Simulation summary

r2SCAN meta-GGA predicts that AsEuHZn (No. 156) has a mean electron effective mass of 0.32 m_e.
r2SCAN+rVV10 predicts that Ag2AuCsS2 (No. 12) has a mean electron effective mass of 0.54 m_e.
r2SCAN meta-GGA predicts that Ca6PdO8 (Fm-3m) has a mean electron effective mass of 1.00 m_e.
r2SCAN+rVV10 gives BiCl2F (No. 71) a mean electron effective mass of 0.73 m_e.
r2SCAN meta-GGA gives silicon (No. 11) a mean electron effective mass of 0.34 m_e. Experimentally, Si (phase not stated) has an electron mass of 0.19 m_e (light electrons (smaller of two masses)).
r2SCAN meta-GGA gives Na2BeGeO4 (P21/c) a mean electron effective mass of 0.45 m_e.
r2SCAN meta-GGA gives Cu2MoO12Sr4W (No. 83) a mean electron effective mass of 1.50 m_e.
r2SCAN+U gives F6LiNaNi2 (No. 146) a mean electron effective mass of 6.90 m_e.
r2SCAN+U gives Ag5Cr2F12 (No. 12) a mean electron effective mass of 7.00 m_e.
r2SCAN+rVV10 gives C9H8Br2O (P21/c) a mean electron effective mass of 5.50 m_e.
r2SCAN meta-GGA predicts that CaK4O9Si3 (No. 40) has a mean electron effective mass of 0.49 m_e.
r2SCAN meta-GGA predicts that Na2NiH4 (I4/mmm) has a mean electron effective mass of 0.59 m_e.
r2SCAN+U predicts that AmV(PO4)2 (C2/m) has a mean electron effective mass of 39.00 m_e.
r2SCAN+rVV10 predicts that C24H32FeN2O10 (P-1) has a mean electron effective mass of 3.70 m_e.
r2SCAN+rVV10 gives cesium guanidinate (No. 62) a mean electron effective mass of 1.30 m_e.
r2SCAN+rVV10 gives Cl6Cs2SnZn (No. 225) a mean electron effective mass of 0.33 m_e.